With HSE06, we obtain for Ag2CuK3P2 (C2/m, monoclinic) a computed band gap E_g of 1.8 eV. With DD-RSH-CAM with spin-orbit coupling, we obtain for zinc-blende ZnS (F-43m) a computed band gap E_g of 4.0 eV. In experiments on it, the band gap is 3.6 eV (sphalerite, at Γ). With PBE, we obtain for Zr3GeB4 (P-6m2, hexagonal) a computed band gap E_g of 0.0 eV. With HSE06, we obtain for SrZr2N2I4 (P21/m) a computed band gap E_g of 2.1 eV. With PBE, we obtain for LuPt2Cu (Fm-3m) a computed band gap E_g of 0.0 eV. Calculations on V2Ni5O8F4 (P-1, triclinic) with HSE06 yield a computed band gap E_g of 4.0 eV. Calculations on NiTeO4 (I41/a, tetragonal) with r2SCAN yield a computed band gap E_g of 0.9 eV. Calculations on Sc2ZrSi2 (Pmc21) (no spin) with r2SCAN yield a computed band gap E_g of 0.0 eV.